DFT results

We ran r2SCAN on Mo_Rh at the Σ3 (112)[1-10] STGB in CsCl-type RhAl (substitutional at the most open Rh site, one solute per 0.87 nm²) (remark: not checked against measurements) and found that its impurity segregation energy with respect to a substitutional lattice site in bulk RhAl (negative if bound) is -0.26 eV.